Computed values

Within DFT (r2SCAN), a tantalum interstitial defect (Taᵢ) in monoclinic ordered Sc₀.₁₂₅Al₀.₈₇₅N (No. 8) (alloy with ordered site occupancies) is found to have a r_min(Ta–N), charge state q = -1 of 2.09 Å.